pristine Mo(110), surface Mo atom (bonded to H and 10 Mo, and to Si of the adsorbate; level with the adsorbate-free surface's top heavy atom; one of 3 alike) beside intact adsorbed SiH3Cl, coverage 0.89 per nm²
functional: r2SCAN ΔSCF on r2SCAN+rVV10 geometries
remark: its lab check passed, but had no case like this; at best metastable, as a reacted form is lower
binding energy of the Mo 3d5/2 photoemission line (zero at the Fermi level, calibrated using one measured line): 227.65 eV
Mo 3d5/2 BE shift from the substrate signal: -0.25 eV
initial-state contribution to the Mo 3d5/2 core-level shift relative to the substrate peak: -0.20 eV
core-hole screening contribution to the Mo 3d5/2 BE shift relative to the substrate signal: -0.05 eV